First-principles data

* decomposition of surface-bound SiCl$_{2}$OH to SiClOH* and Cl* on Ru/Si-terminated CsCl-type RuSi (110): harmonic transition-state theory on RPBE//rev-vdW-DF2 log10 k$_{fwd}$ (s⁻¹) at 200 °C 6.1, log10 k$_{fwd}$ (s⁻¹) at 300 °C 7.4, log10 k$_{fwd}$ (s⁻¹) at 400 °C 8.2, log10 of the site-normalized backward rate constant in s⁻¹ at unit coverages, 300 °C 10.6
* amorphous SiO2 with 4.1 OH per nm², reaction O-H* + HfCpCl3 → O-Hf(C5H5)Cl2* + HCl (HfCpCl3 = trichloro(cyclopentadienyl)hafnium), 1.45 nm² cell, gas at 10 Pa: transition-state theory on optB88-vdW//r²SCAN+rVV10 (remark: r2SCAN+rVV10 missed its lab check on sticking probabilities; a lower path may exist; one patch of a glass that a learned potential made; the slab has a lower form) Arrhenius activation energy E$_{a}$ with the adsorbed state as initial state, T = 250 °C 0.43 eV, log10[k(250 °C)/s⁻¹] for the adsorbed precursor state reacting 8.5, log10(k$_{rev}$/s⁻¹) at 250 °C 7.4, log10 γ (γ = reaction probability per collision) at 250 °C -1.0
* dissociation of adsorbed IrO(CH$_{2}$CHCH$_{2}$) into adsorbed Ir(CH$_{2}$CHCH$_{2}$) and O on Ir(211): rev-vdW-DF2 (remark: the barrier may be too low, as DFT didn't follow the whole path) length of the breaking Ir-O bond in the transition state 2.94 angstrom, transition-state imaginary-mode wavenumber with immobile slab atoms, sign dropped 84 1/cm, net QTAIM charge on the adsorbate in the transition state -0.56 e, ZPVE correction to the forward barrier height 0.02 eV
* clean GaN(0001)-(2×2) surface with Ga adatoms, reaction N2H4(g) → NH2* + NH2* (dissociative adsorption; NH2 goes to the Ga rest atom and NH2 to the Ga adatom) at an adatom and the nearest rest atom (bare Ga and bare Ga), in-plane supercell area 1.05 nm²: r²SCAN+rVV10 TS bond distance N-Ga, shorter of the two bonds formed in the reaction 2.03 angstrom, distance between N and Ga at the transition state, the longer of two bonds the reaction forms 2.05 angstrom, TS bond length of the N–N bond that is cleaved 1.78 angstrom, lower bound on the imaginary mode frequency at the first-order saddle point 781 1/cm